Calculated properties

orthorhombic AlInZnZr (Pmmm, No. 47), substitutional Mg impurity at the In site (MgIn), substitution level 1/8; HSE06; density of states within about 0.4 eV of the Fermi energy 0.230 states/eV per atom
HfNiAl5 (P4/mmm), neutral H interstitial, 28-atom cell, from the pure elements; HSE06 (remark: doubtful: it includes the strain energy of another functional's geometry); E_f 0.2 eV
trigonal Ga6NP5 (P3m1, No. 156); HSE06; theoretical width of the largest electronic gap close to EF 0.391 eV; theoretical energy of the lowest unoccupied state relative to the highest occupied state 0.391 eV
Nb4WMo5 (P4/mmm), (110) surface, 9.0 Å film; r2SCAN; surface energy σ 2.8 J m⁻²
monoclinic Cr3V4(010) slab (Cm, No. 8), d_slab = 7.2 Å; PBEsol; density of states within about 0.2 eV of the Fermi energy 1.254 states/eV per atom
AgIn2Po3At (P1), S substituting for At, 1 in 4; r2SCAN; theoretical width of the largest electronic gap close to EF 0.357 eV; theoretical energy of the lowest unoccupied state relative to the highest occupied state 0.000 eV
trigonal AgCl3Mg (P-31m, No. 162); PBEsol; stiffness matrix element C33 27.74 GPa; stiffness matrix element C44 1.31 GPa; ν (Hill average) 0.387
orthorhombic GaNiYb(001) slab (Pnma, No. 62), d_slab = 11.0 Å; r2SCAN; mean nearest-neighbour (NN) spacing 2.554 Å; distance between the top and bottom atomic planes of the slab 9.908 Å; min. internuclear distance 2.362 Å